{"formula": "dissociation of adsorbed AlH₂(acac) into adsorbed AlH₂ and adsorbed acetylacetonate on the (0001) surface of Ru", "case": "acac: acetylacetonate", "xc": "harmonic transition-state theory on RPBE//rev-vdW-DF2", "log₁₀ of the forward rate constant k_f (s⁻¹) at 200 °C": -15.8, "log₁₀ of the forward rate constant k_f (s⁻¹) at 300 °C": -10.9, "log₁₀ of the forward rate constant k_f (s⁻¹) at 400 °C": -7.5, "lg(k_rev/s⁻¹) at 300 °C, site-normalised, unit coverages": 6.6, "log10 γ at 300 °C, γ = reaction probability per gas-surface collision": -10.6}
{"formula": "monolayer InSe on a polar monolayer of α-In2Se3", "case": "1×1 on 1×1 cells, the polar layer strained to fit, as the polar layer's dipole switches from away from InSe to toward it", "xc": "HSE06-D3(BJ) on r2SCAN+rVV10 geometries", "remark": "not checked against measurements", "energy change ΔE [meV Å⁻²]": 1.09, "ESP step change (top-side vacuum minus bottom-side vacuum) [V]": 2.746}